{"compound": "Mo3Co2Ni", "space_group": "No. 187", "method": "WC", "calculated Eg [eV]": 0.00}
{"compound": "MoPF6", "space_group": "No. 148", "method": "r²SCAN50", "calculated Eg [eV]": 7.24}